Calculated properties

zinc-blende ZnSe (F-43m), +2% biaxial strain in the (111) plane, other dimensions held; HSEsol; calculated smallest direct gap: 2.123 eV; vs experimental value: ZnSe (F-43m): band gap 2.7 eV (p-type)
CdSiSr (P-6m2); DFT (r2SCAN); elastic constant C13: 18.79 GPa; elastic constant C33: 68.10 GPa; elastic constant C44: 23.91 GPa; Drude plasma energy (mean over directions): 2.797 eV; Drude plasma energy (in the basal plane): 3.099 eV; Drude plasma energy (along c): 2.063 eV